Within r2SCAN, Sr₂Zr₂Sb₂OF₂ [I4/mmm] is found to have an oxygen electric field gradient (V_zz) of -0.68 ×10²¹ V/m², a (V_xx − V_yy)/V_zz at the O site of 0.67, an absolute value of the nuclear quadrupole coupling constant of oxygen of 0.422 MHz, a highest pure quadrupole resonance frequency of oxygen of 0.118 MHz, a fluorine electric field gradient (V_zz) of -0.65 ×10²¹ V/m² and a (V_xx − V_yy)/V_zz at the F site of 0.13.